1. LiMnVF6 (lithium manganese vanadium fluoride) (P321): HSE06 maximum magnitude of the atomic-sphere moment μ(Mn) 4.26 μB, maximum magnitude of the atomic-sphere moment μ(V) 1.53 μB
2. CuAgSb (copper silver antimonide) (F-43m): r2SCAN average net Bader charge per Cu atom 0.00 e, average net Bader charge per Ag atom 0.01 e, average net Bader charge per Sb atom 0.00 e
3. NiAs-type AuSn: r2SCAN C11 108 GPa, C12 80.1 GPa, C13 60.3 GPa, C33 158 GPa, C44 27.4 GPa
4. YNi5B2 (Immm): r2SCAN (remark: metallic, and in good metals electrons carry most of the heat) B/G 2.10, speed of longitudinal sound waves 6.48 km/s, transverse wave speed c_T 3.50 km/s, average sound speed v_avg 3.90 km/s, Debye temperature T_D 522 K, minimum lattice thermal conductivity 1.5 W/m·K